DFT results

According to HSE06+D3, CH4 (methane) (space group C2/c) has a volume of 9.0 Å³ per atom.